Simulation summary

- Cr at the Σ3 (110) twist grain boundary in bcc Mo, one solute atom per 0.84 nm²: PBEsol (remark: only its sign in r2SCAN was checked against measurements) Rice-Wang change in work of separation per solute atom, solute at its most stable site on either fracture surface (negative if embrittling) 0.23 eV
- hydrogen interstitial (H_i) in a-In-Al-Zn-O with In:Al:Zn = 3:1:2, charge 0, H bonded to an O whose neighbours are Zn at 2.02 Å, In at 2.31 Å, In at 2.43 Å, next O at 1.8 Å from the H: r2SCAN (remark: a learned potential made the glass) O–H bond length 0.974 angstrom, q_Bader(H) 0.57 e
- ordered Hf0.5Zr0.5O2 (Pc), complex formed by a Ta substitutional on Hf and interstitial H, polar orthorhombic phase, Hf and Zr in alternate (001) planes, charge -1, spin 1/2, about C1 symmetry, nucleus: O with 1 Ta at 2.12 Å, 2 Zr at 2.19 to 2.23 Å and 1 Hf at 2.26 Å, 2.12 Å from the atom with the most spin: HSE06 principal component of A(¹⁷O) with the smallest absolute value 4.43 MHz, intermediate-magnitude principal value of the ¹⁷O hyperfine tensor 5.97 MHz, largest-magnitude principal value of the ¹⁷O hyperfine tensor -8.26 MHz, core correction A1c to the ¹⁷O Fermi-contact hyperfine coupling 1.96 MHz
- fluorinated monoclinic HfO2(-111), with 18.3 F per nm², after adding 6.1 HF per nm², one impact of a neutral 50 eV Ar atom, perpendicular impact, aimed 1.12 Å laterally from a H atom 2.2 Å beneath the top and 0.58 Å from an O atom 2.9 Å beneath the top, 0 K slab, at the instant of greatest force on the projectile: r2SCAN (remark: not checked against measurements; one trajectory, not a mean) E_pot − E_pot(slab at rest, projectile at ∞) 16.33 eV
- Hf at the (11-21)[1-100] symmetric tilt grain boundary in hcp Ru, substituting for Ru 0.7 Å from the boundary plane, one solute atom per 0.84 nm²: r2SCAN (remark: this method missed its lab check) solute segregation energy, referenced to a substitutional site in bulk Ru (negative values favour segregation) -0.45 eV
- WC (tungsten monocarbide) (P-6m2), randomly distributed substitutional Ti on W sites, 2.9 defects per 100 lattice sites, i.e. 6% of the W sublattice: PBEsol rms displacement u_rms of atoms from their lattice sites 0.01 angstrom, ε_max, largest principal strain against the volume-matched perfect crystal, in any cell, ±2 pp 0.1 %
- F adsorbed on clean Au(100), coverage 8.9 nm⁻², removal of one surface atom as AuF3(g), 1.34 nm² slab cell: RPBE//r2SCAN+rVV10 (remark: not checked against measurements; a rebuilt layer, which a real surface needn't reach; an upper bound) lowest removal energy found among the sites, with any ligands supplied by the surface 1.60 eV
- beta-trisilicon tetranitride, Sr substitutional on Si, orientationally averaged, -2 charge state, Sr displaced on relaxation into an interstitial–vacancy-like pair, without phonon–carrier scattering: HSE06 (partly with r2SCAN force constants) + T-matrix and Boltzmann transport (remark: the same calculation in r2SCAN missed its lab check on dopants that give free carriers; the defect's scattering is probably a little low; this method makes the pure crystal's conductivity far too high; a defect's relative effect may be much too large) defect concentration nd that lowers κL by 10% at room temperature 2.2e+18 cm⁻³, defect concentration nd that lowers κL by 50% at room temperature 3.2e+19 cm⁻³
- interstitial O near the interface of SiO2 on the polar faces of 4H-SiC (model 3), 1.0 Å into the amorphous SiO2 from interface 1, the Si face, (0001), of 4H-SiC against SiO2, bonded to 2 Si at charge 0, bonded to 2 Si at charge -2: HSE06 (remark: one site in one model; its rebonding leaves an atom further out short of a bond; the defect moves or rebonds away from this site) net spin magnetic moment in charge state -1 1 μ_B, closest-neighbor bond length of the O atom, to Si, charge state -1 1.631 angstrom, IAO charge of the O atom, charge state -1 -0.89 e, largest atomic Hirshfeld spin population, on C, charge state -1 0.62 μ_B
- amorphous In-Ga oxide (In:Ga = 1:5), O atom (bonded to 1 In and 2 Ga; 3.34 Å from the defect) at interstitial H (charge +1; as a hydroxyl; nearest metals Ga at 2.4 Å, Ga at 2.6 Å, Ga at 2.9 Å, Ga at 2.9 Å and In at 3.1 Å): r2SCAN (remark: such values missed their lab check; a learned potential made the glass; includes a lasting rearrangement of the glass) electric quadrupole coupling constant C_Q of the O-17 nucleus -3.91 MHz, quadrupolar asymmetry parameter ηQ 0.63
- missing O atom with Se added, near the boundary of amorphous SiO2 on amorphous InGaZnO4, at a depth of 0.8 Å in amorphous InGaZnO4 from interface 1: r2SCAN (remark: one site in one model; the glass itself may hold the carrier; includes a wider rearrangement of the stack; the same calculation in HSE06 missed its lab check) (+4/+3) charge transition level above the VBM of amorphous InGaZnO4 0.53 eV, (+3/+2) charge transition level above the VBM of amorphous InGaZnO4 0.64 eV
- a-Si:H with C_H = 10 at.% (simulation cell: H12Si108), reaction Si-H + H2S → Si-SH + H2 of one molecule with one Si-H bond, single Si–H bond (1.49 Å) chosen for a low TS energy, attacked Si with 1 H and 3 Si neighbours, leaving H with 1 Si neighbours: r2SCAN+rVV10 (remark: this method missed its lab check on reaction energies; a learned potential made the glass; some cells of the glass have a lower form) reaction energy (relative to the gas-phase molecule and pristine glass, by-product in the gas phase, negative if exothermic) -0.42 eV